Simulation summary

r²SCAN gives K3SrAm2O6 (space group C2/m, #12) an EFG Vzz (Sr) of 9.81 ×10²¹ V/m², an EFG asymmetry parameter η at the Sr site of 0.19, an absolute value of the nuclear quadrupole coupling constant of strontium of 72.4 MHz and a highest-frequency Sr NQR line of 12.0 MHz.

r²SCAN gives SrPdZn11 (space group C2/m, #12) an EFG Vzz (Sr) of -2.96 ×10²¹ V/m², an EFG asymmetry parameter η at the Sr site of 0.85, an absolute value of the nuclear quadrupole coupling constant of strontium of 21.8 MHz and a highest-frequency Sr NQR line of 3.41 MHz.

r²SCAN predicts that CaYIrAg (space group P4mm) has an EFG Vzz (Ca) of -0.76 ×10²¹ V/m², an EFG asymmetry parameter η at the Ca site of 0.00, an absolute value of the nuclear quadrupole coupling constant of calcium of 0.751 MHz, a highest-frequency Ca NQR line of 0.161 MHz, an EFG Vzz (Y) of 1.11 ×10²¹ V/m² and an EFG asymmetry parameter η at the Y site of 0.00.

r²SCAN predicts that ScRhGa (space group P-62m) has an EFG Vzz (Sc) of -0.87 ×10²¹ V/m², an EFG asymmetry parameter η at the Sc site of 0.98, an absolute value of the nuclear quadrupole coupling constant of scandium of 4.62 MHz, a highest-frequency Sc NQR line of 0.887 MHz, an EFG Vzz (Ga) of -1.86 ×10²¹ V/m² and an EFG asymmetry parameter η at the Ga site of 0.75.

r²SCAN predicts that HfTi3N4 (space group Cmmm, #65) has an EFG Vzz (Hf) of 0.71 ×10²¹ V/m², an EFG asymmetry parameter η at the Hf site of 0.52, an absolute value of the nuclear quadrupole coupling constant of hafnium of 57.8 MHz and a highest-frequency Hf NQR line of 12.0 MHz.

r²SCAN gives La8Au2Al (space group Imm2, #44) an EFG Vzz (Al) of -0.84 ×10²¹ V/m², an EFG asymmetry parameter η at the Al site of 0.40, an absolute value of the nuclear quadrupole coupling constant of aluminum of 2.98 MHz and a highest-frequency Al NQR line of 0.867 MHz.

r²SCAN gives V2W4Mo3 (space group P-3m1, #164) an EFG Vzz (V) of 0.35 ×10²¹ V/m², an EFG asymmetry parameter η at the V site of 0.00, an absolute value of the nuclear quadrupole coupling constant of vanadium of 0.437 MHz and a highest-frequency V NQR line of 0.094 MHz.

r2SCAN+U gives Na2CaNiF6 (space group P21/c, #14) an EFG Vzz (Na) of -0.85 ×10²¹ V/m², an EFG asymmetry parameter η at the Na site of 0.61, an absolute value of the nuclear quadrupole coupling constant of sodium of 2.13 MHz, a highest-frequency Na NQR line of 1.13 MHz, an EFG Vzz (Ca) of 1.29 ×10²¹ V/m² and an EFG asymmetry parameter η at the Ca site of 0.53.

r²SCAN gives CoRh6Pt5 (space group Immm, #71) an EFG Vzz (Co) of 4.33 ×10²¹ V/m², an EFG asymmetry parameter η at the Co site of 0.14, an absolute value of the nuclear quadrupole coupling constant of cobalt of 43.9 MHz and a highest-frequency Co NQR line of 9.40 MHz.

r²SCAN gives TiV2Mo (space group P4/mmm, #123) an EFG Vzz (Ti) of -0.78 ×10²¹ V/m², an EFG asymmetry parameter η at the Ti site of 0.14, an absolute value of the nuclear quadrupole coupling constant of titanium of 4.66 MHz, a highest-frequency Ti NQR line of 0.997 MHz, an EFG Vzz (V) of -0.20 ×10²¹ V/m² and an EFG asymmetry parameter η at the V site of 0.79.

r²SCAN gives La2ScInO (space group P4/mmm, #123) an EFG Vzz (La) of 2.16 ×10²¹ V/m², an EFG asymmetry parameter η at the La site of 0.15, an absolute value of the nuclear quadrupole coupling constant of lanthanum of 10.7 MHz, a highest-frequency La NQR line of 2.30 MHz, an EFG Vzz (Sc) of -6.11 ×10²¹ V/m² and an EFG asymmetry parameter η at the Sc site of 0.00.

r2SCAN+rVV10 predicts that BaZnOTe (space group P63mc, #186) has an EFG Vzz (Te) of -13.2 ×10²¹ V/m² and an EFG asymmetry parameter η at the Te site of 0.00.

r²SCAN gives ZrTiGa2 (space group P4/mmm, #123) an EFG Vzz (Zr) of 1.69 ×10²¹ V/m², an EFG asymmetry parameter η at the Zr site of 0.27, an absolute value of the nuclear quadrupole coupling constant of zirconium of 7.20 MHz, a highest-frequency Zr NQR line of 2.13 MHz, an EFG Vzz (Ti) of 2.16 ×10²¹ V/m² and an EFG asymmetry parameter η at the Ti site of 0.25.

r²SCAN predicts that SrMg30ZnO32 (space group P4/mmm, #123) has an EFG Vzz (Sr) of 1.79 ×10²¹ V/m², an EFG asymmetry parameter η at the Sr site of 0.00, an absolute value of the nuclear quadrupole coupling constant of strontium of 13.2 MHz, a highest-frequency Sr NQR line of 2.20 MHz, an EFG Vzz (Zn) of -9.68 ×10²¹ V/m² and an EFG asymmetry parameter η at the Zn site of 0.00.

r²SCAN gives RhIrAl2 (space group P4/mmm) an EFG Vzz (Rh) of 0.83 ×10²¹ V/m², an EFG asymmetry parameter η at the Rh site of 0.00 and an EFG Vzz (Al) of -0.02 ×10²¹ V/m².

r²SCAN gives Ca2PtTe4O10Cl2 (space group P-1, #2) an EFG Vzz (Ca) of 2.83 ×10²¹ V/m², an EFG asymmetry parameter η at the Ca site of 0.13, an absolute value of the nuclear quadrupole coupling constant of calcium of 2.79 MHz, a highest-frequency Ca NQR line of 0.597 MHz, an EFG Vzz (Cl) of -6.34 ×10²¹ V/m² and an EFG asymmetry parameter η at the Cl site of 0.67.

r²SCAN predicts that BaZnGa2Sn (space group Imm2, #44) has an EFG Vzz (Ba) of 3.04 ×10²¹ V/m², an EFG asymmetry parameter η at the Ba site of 0.08, an absolute value of the nuclear quadrupole coupling constant of barium of 17.4 MHz, a highest-frequency Ba NQR line of 8.69 MHz, an EFG Vzz (Zn) of -2.01 ×10²¹ V/m² and an EFG asymmetry parameter η at the Zn site of 0.37.

r²SCAN predicts that WMn3Pt12 (space group P4/mmm, #123) has an EFG Vzz (W) of 2.10 ×10²¹ V/m² and an EFG asymmetry parameter η at the W site of 0.00.

r²SCAN predicts that LaY3Mg (space group C2/m, #12) has an EFG Vzz (La) of -2.82 ×10²¹ V/m², an EFG asymmetry parameter η at the La site of 0.69, an absolute value of the nuclear quadrupole coupling constant of lanthanum of 14.0 MHz, a highest-frequency La NQR line of 2.85 MHz, an EFG Vzz (Mg) of 0.17 ×10²¹ V/m² and an EFG asymmetry parameter η at the Mg site of 0.70.

r²SCAN predicts that ZnRhF6 (space group R-3, #148) has an EFG Vzz (Zn) of -0.78 ×10²¹ V/m², an EFG asymmetry parameter η at the Zn site of 0.00, an absolute value of the nuclear quadrupole coupling constant of zinc of 2.31 MHz, a highest-frequency Zn NQR line of 0.692 MHz, an EFG Vzz (Rh) of 23.7 ×10²¹ V/m² and an EFG asymmetry parameter η at the Rh site of 0.00.

r²SCAN predicts that Mg3MnN3 (space group Cmcm, #63) has an EFG Vzz (Mn) of 4.59 ×10²¹ V/m², an EFG asymmetry parameter η at the Mn site of 0.04, an absolute value of the nuclear quadrupole coupling constant of manganese of 36.6 MHz and a highest-frequency Mn NQR line of 11.0 MHz.

r2SCAN+rVV10 predicts that TlSb3S5 (space group P21/c, #14) has an EFG Vzz (Tl) of 8.87 ×10²¹ V/m² and an EFG asymmetry parameter η at the Tl site of 0.52.

r2SCAN+rVV10 gives Cs2Pb2USe6 (space group C2/m, #12) an EFG Vzz (Cs) of -9.16 ×10²¹ V/m², an EFG asymmetry parameter η at the Cs site of 0.48, an absolute value of the nuclear quadrupole coupling constant of cesium of 0.760 MHz, a highest-frequency Cs NQR line of 0.159 MHz, an EFG Vzz (Pb) of -4.10 ×10²¹ V/m² and an EFG asymmetry parameter η at the Pb site of 0.58.

r2SCAN+rVV10 gives Cu2HgSnTe2Se2 (space group Fmm2, #42) an EFG Vzz (Cu) of 0.81 ×10²¹ V/m², an EFG asymmetry parameter η at the Cu site of 0.28, an absolute value of the nuclear quadrupole coupling constant of copper of 4.31 MHz, a highest-frequency Cu NQR line of 2.18 MHz, an EFG Vzz (Sn) of 2.75 ×10²¹ V/m² and an EFG asymmetry parameter η at the Sn site of 0.11.